Simulation summary

formula  symmetry  theory  remark  result
Bi4Se4IBr2Cl  Cm  r2SCAN+D3(BJ)  -  mean distance from I to its 3 nearest neighbours 3.237 Å; mean distance from Cl to its 3 nearest neighbours 2.975 Å
V4I5Br3  Cm  r2SCAN+D3(BJ)  not the ground state  mean distance from I to its 3 nearest neighbours 2.829 Å; mean distance from Br to its 3 nearest neighbours 2.670 Å